Simulation summary

r²SCAN+rVV10 run on wurtzite Zn0.67Mg0.33O with La on 12.5% of the cation sites and compensating vacancies on 6.25% of the cation sites, stress-free, one quasi-random Zn23Mg16La6O48 cell finished: mean in-plane Born effective charge of O (plane normal to c) = -2.09 e, average Born effective charge of O, ∥ c = -2.14 e
PBEsol + Landauer transport run on Si substituting for Ru at the Σ3 (112)[1-10] symmetric tilt grain boundary in CsCl-type RuAl, 1.15 solute atoms/nm² (remark: the same calculation in r2SCAN missed its lab check on pure metals' clean boundaries; may not be converged) finished: solute-induced increase in specific grain boundary resistance = 0.231 fΩ m², ASR (area-specific resistance) = 0.853 fΩ m², electron reflection coefficient R (mean) = 53.8 %, area-normalized Landauer conductance = 0.6305 ×10¹⁵ S/m²